Simulation summary

Al5 Cu3 Ir2 (space group #12), neutral iridium interstitial, relative to the pure elements, supercell of 30 atoms by rev-vdW-DF2 (remark: doubtful: it includes the strain energy of another functional's geometry) → formation enthalpy -0.53 eV
hexagonal palladium monotelluride, palladium-site lithium, substitution level 1/16 by vdW-DF3-opt1 → N(E) within ~0.4 eV of E$_{F}$ 0.517 states/eV per atom
Ge1 Hf3 Si2 Zr3 (space group #189) by HSE06 → cell volume per atom 19.5 Å^3/atom
Al1 Co2 Ru2 Ti3 (space group #12) by r2SCAN → net magnetic moment μ 0.13 μ_B/atom
As1 Nb2 P1 (space group #8), niobium-site hafnium (site 3 of 6), 5.56% Hf doping by LAK (remark: doubtful: the k-mesh, or the interpolation on it, may be too coarse) → N(E) within ~0.4 eV of E$_{F}$ 0.289 states/eV per atom
magnesium monoxide(11$\bar{2}$0) surface (space group #186), 8.1 Å slab by PBEsol → E$_{vac}$ − E$_{CBM}$ 2.65 eV; vs experiment: MgO (Fm-3m): electron affinity 1 eV
Mo1 N2 Zn1(11$\bar{2}$0) surface (space group #194), 7.2 Å slab by SG4 (remark: doubtful: it includes the strain energy of another functional's geometry) → surface energy γ 2.79 J/m^2
In4Al4P7As (space group Pm), neutral Al vacancy (site 4 of 4), 32-atom cell by PBEsol → average outward relaxation of the first-neighbor shell around the defect -0.218 Å, largest displacement of a host atom 0.402 Å
L12 Ni$_{3}$Fe, nickel-site silicon, substitution level 1/24 by r2SCAN+rVV10 → N(E) within ~0.4 eV of E$_{F}$ 0.662 states/eV per atom, spin polarization near the Fermi level -56.67 %, total spin moment per cell 40.92 Bohr magnetons, largest atomic spin magnetic moment 3.202 Bohr magnetons
Au2 Ba1 Ga1 Si1(100) surface (space group #129), 4.5 Å slab by r2SCAN+SOC (remark: doubtful: it includes the strain energy of another functional's geometry) → surface energy γ 0.68 J/m^2
rhombohedral BaBiO3 (space group R-3), Zn substituting for Bi (site 2 of 2), 1 in 6 by r2SCAN → ΔE$_{sub}$ -0.09 eV
C2 Cd1 Co1 O6 (space group #148), neutral carbon-on-cadmium antisite, relative to the pure elements, supercell of 40 atoms by PBEsol → formation enthalpy 6.74 eV